Simulation summary

Crystal  Space group  Case  Method  Remark  Result
SiGeO4  P21  -  GGA-PBE  doubtful  mean NN distance 1.646 angstrom
HfSnS2Se2  -  sheet, -1.6% biaxial strain in its plane  GGA-PBEsol  -  mean NN distance 2.586 angstrom; distance between the outermost atomic planes 3.279 angstrom; minimum first-shell distance around Hf 2.526 angstrom; longest Hf bond length in the first coordination shell 2.695 angstrom
ordered In₀.₇₅Ga₀.₂₅Te  -  two-dimensional (2D) nanosheet, in-plane εxx = εyy = +4.5%  GGA-PBE  -  mean NN distance 2.793 angstrom; distance between the outermost atomic planes 5.354 angstrom; minimum first-shell distance around In 2.673 angstrom; longest In bond length in the first coordination shell 2.956 angstrom
white tin (Sn)  -  (001)-plane biaxial strain: +2%, cell clamped out of plane  GGA-PBEsol  -  mean NN distance 3.076 angstrom; minimum first-shell distance around Sn 3.076 angstrom; longest Sn bond length in the first coordination shell 3.163 angstrom
Mg2SnS4  Pnma  +2.4% uniaxial strain along [010], other dimensions held  GGA-PBE  -  mean NN distance 2.465 angstrom; minimum first-shell distance around Sn 2.396 angstrom; longest Sn bond length in the first coordination shell 2.435 angstrom
SrSnO₃  Pm3̄m  at the lattice parameters of SrTiO₃  r²SCAN  -  mean NN distance 2.119 angstrom; mean distance d_avg of the 6 nearest atoms from the Sn site 1.957 angstrom
Hg₂B  Pnnm  at the lattice parameters of Ag₂B  GGA-PBE  -  mean NN distance 2.155 angstrom; mean distance d_avg of the 3 nearest atoms from the Hg site 2.272 angstrom
ordered Cs₀.₅Rb₀.₅PbBr₃  P4/mmm  at the lattice parameters of CsRbPb₂I₆  GGA-PBEsol  -  mean NN distance 3.382 angstrom; mean distance d_avg of the 2 nearest atoms from the Br site 3.128 angstrom
BaCoCO₂  P4/mmm  at the lattice parameters of SrCoCO₂  GGA-PBE  -  mean NN distance 2.070 angstrom; mean distance d_avg of the 12 nearest atoms from the Ba site 2.772 angstrom
Ag₃Cd  Pnnm  (100)-plane biaxial strain: +1%, cell clamped out of plane  GGA-PBEsol  -  mean NN distance 2.900 angstrom; minimum first-shell distance around Ag 2.900 angstrom; longest Ag bond length in the first coordination shell 2.972 angstrom
RbFe₂S₃  Cmcm  under uniaxial strain of +1.6% in the [100] direction, other dimensions fixed  GGA-PBE  -  mean NN distance 2.366 angstrom; minimum first-shell distance around S 2.135 angstrom; longest S bond length in the first coordination shell 2.192 angstrom
ordered Sn₀.₅Ge₀.₅Se  R3̄m  under uniaxial strain of +1.5% in the [11̄00] direction, other dimensions fixed  GGA-PBE  -  mean NN distance 2.906 angstrom; minimum first-shell distance around Sn 3.010 angstrom; longest Sn bond length in the first coordination shell 3.030 angstrom